Q: What does r2SCAN give for strontium at the barium position (Sr_Ba) (8-fold site) in Ba₃Sn₂Zn₂ (C2/m) (1 in every 12 substituted)?
A: The mean density of states in a window of roughly ±0.4 eV centred on E_F is 0.558 states/eV per atom.

Q: What does LDA give for Mg15Rh3Cu2Hg (C2/m)?
A: The mean density of states in a window of roughly ±0.4 eV centred on E_F is 0.416 states/eV per atom.

Task: estimate the r2SCAN+rVV10 result for AlNi₂Ti (Fm3̄m).
Answer: mean density of states in a window of roughly ±0.4 eV centred on E_F 0.730 states/eV per atom

Task: estimate the AM05 result for SZr₂ (P3̄m1).
Answer: mean density of states in a window of roughly ±0.4 eV centred on E_F 0.539 states/eV per atom

Task: estimate the r2SCAN result for a neutral scandium monovacancy (V_Sc) (site 1 of 2) in C₂SbSc₄Sn (P6̄m2) (cell size N_atoms = 32).
Answer: mean density of states in a window of roughly ±0.4 eV centred on E_F 0.329 states/eV per atom

Q: What does r2SCAN give for gold at the nickel position (Au_Ni) in NiRu₃ (P6̄m2) (1 in every 9 substituted)?
A: The mean density of states in a window of roughly ±0.4 eV centred on E_F is 0.975 states/eV per atom.

Q: What does r2SCAN+rVV10 give for manganese at the copper position (Mn_Cu) in auricupride (AuCu₃) (1 in every 24 substituted)?
A: The mean density of states in a window of roughly ±0.4 eV centred on E_F is 0.302 states/eV per atom, the spin polarization P close to the Fermi level is -5.05 %, the net spin magnetic moment per cell is 4.387 Bohr magnetons and the highest spin moment of any atom is 4.172 Bohr magnetons.

Q: What does HSE06 give for Cu₁₀Ge₉Li₂Sn₃Y₆ (P2) (pair in the far arrangement)?
A: The mean density of states in a window of roughly ±0.4 eV centred on E_F is 0.264 states/eV per atom.

Task: estimate the PBEsol result for Cu substituting for Fe (next to 8 Fe) in Fe3Al (Fm-3m) (1 in 24).
Answer: mean density of states in a window of roughly ±0.4 eV centred on E_F 0.966 states/eV per atom, spin polarization P close to the Fermi level -25.77 %, net spin magnetic moment per cell 44.12 Bohr magnetons and highest spin moment of any atom 2.386 Bohr magnetons

Task: estimate the r2SCAN+SOC result for neutral antisite lanthanum on the palladium sublattice (La_Pd) (5-fold site) in AlLa₂Pd₃Si₄ (P4̄m2) (cell size N_atoms = 30).
Answer: mean density of states in a window of roughly ±0.4 eV centred on E_F 0.384 states/eV per atom

Q: What does r2SCAN give for MgPd6Ag5 (Cmmm)?
A: The mean density of states in a window of roughly ±0.4 eV centred on E_F is 0.405 states/eV per atom.

Task: estimate the r2SCAN result for CuSb₅Ti₁₀ (C2).
Answer: mean density of states in a window of roughly ±0.4 eV centred on E_F 0.844 states/eV per atom

Q: What does optB86b-vdW give for selenium at the oxygen position (Se_O) (site 2 of 2) in six-layer hexagonal BaO₃Ru (1 in every 18 substituted)?
A: The mean density of states in a window of roughly ±0.4 eV centred on E_F is 0.720 states/eV per atom.

Task: estimate the LDA result for neutral antisite sulfur on the copper sublattice (S_Cu) in CuS₄Sn₂ (Fd3̄m) (cell size N_atoms = 28).
Answer: mean density of states in a window of roughly ±0.4 eV centred on E_F 0.265 states/eV per atom

Q: What does PBEsol give for neutral antisite zinc on the carbon sublattice (Zn_C) in C₂SV₄Zn (P6̄m2) (cell size N_atoms = 32)?
A: The mean density of states in a window of roughly ±0.4 eV centred on E_F is 0.630 states/eV per atom.

Task: estimate the HSE06 result for Ni₃PtSi₂ (P4mm).
Answer: mean density of states in a window of roughly ±0.4 eV centred on E_F 0.143 states/eV per atom

Q: What does HISS give for cobalt at the chromium position (Co_Cr) in CrN (I4/mmm) (1 in every 16 substituted)?
A: The mean density of states in a window of roughly ±0.4 eV centred on E_F is 0.000 states/eV per atom, the net spin magnetic moment per cell is 3 Bohr magnetons and the highest spin moment of any atom is 2.592 Bohr magnetons.

Task: estimate the r2SCAN result for a neutral Rh-on-Al antisite (site 4 of 4) in Rh2Ni5Al7 (P2/m) (28-atom cell).
Answer: mean density of states in a window of roughly ±0.4 eV centred on E_F 0.499 states/eV per atom

Task: estimate the r2SCAN result for a substitutional sodium dopant (Na_Cr) (12-fold site) in delta-Cr (1 in every 32 substituted).
Answer: mean density of states in a window of roughly ±0.4 eV centred on E_F 0.832 states/eV per atom

Task: estimate the vdW-DF-C09 result for iodine at the tellurium position (I_Te) (6-fold site) in a sheet of Bi₃Te₄ (25% I doping) (remark: doubtful).
Answer: mean density of states in a window of roughly ±0.4 eV centred on E_F 0.582 states/eV per atom

Q: What does HSE06 give for a neutral In-on-Sc antisite (10-fold site) in Sc4In2O (I4/mmm) (35-atom cell)?
A: The mean density of states in a window of roughly ±0.4 eV centred on E_F is 0.274 states/eV per atom.

Q: What does v2-sregTM give for Ti substituting for V (site 3 of 3) in Hf2Ta2V3C7 (R3m) (16.7% Ti)?
A: The mean density of states in a window of roughly ±0.4 eV centred on E_F is 0.350 states/eV per atom.

Q: What does r2SCAN give for zinc at the indium position (Zn_In) in InPb₃Zr₅ (P6₃/mcm) (1 in every 4 substituted)?
A: The mean density of states in a window of roughly ±0.4 eV centred on E_F is 0.640 states/eV per atom.

Task: estimate the HSE06 result for a neutral Ti-on-Cu antisite (12-fold site) in Ti3Cu4Si2 (P-62m) (27-atom cell).
Answer: mean density of states in a window of roughly ±0.4 eV centred on E_F 0.421 states/eV per atom